When 1T-hafnium diselenide (at 1.5 GPa) is calculated with HSE06+D3(BJ), the calculated VBM–CBM gap is 0.6 eV. In experiments on HfSe2 (P-3m1) at ambient pressure, the band gap is 1.1 eV.
We ran r2SCAN meta-GGA on Nb$_4$CN (Cmmm) and found that its E$_{form}$ is -0.7 eV per atom.
When Hf2ZrSSe5 (Cm) is calculated with rVV10 (remark: doubtful), the electron effective mass m* is 0.51 m_0.
We ran LDA+U on Zn$_4$MgSTe$_4$ (I$\bar{4}$) and found that its electron effective mass m* is 0.12 m_0.
When BiSn$_2$Zn$_2$P$_2$As (C2) is calculated with HISS, the hole eff. mass (directional harmonic avg.) is 0.142 m_0 and the E$_{mix}$ (ref. Zn$_2$Sn$_2$P$_3$As and Zn$_2$Sn$_2$Bi$_3$As, both C2) is 44.76 meV atom⁻¹.
We ran HSE06 hybrid DFT on nickel monoaluminide (Amm2) and found that its N(E) within ~0.2 eV of E$_F$ is 0.378 states/eV per atom.
We ran PET-MAD-S 1.6 (machine-learned potential) on ThHfCl$_8$ (I$\bar{4}$m2) and found that its average volume per atom is 25 Å³/atom.
We ran GGA-PBEsol on VMoAl$_2$N$_4$ (P3m1) (remark: without LO-TO splitting) and found that its top zone-centre optical mode is 736 cm-1.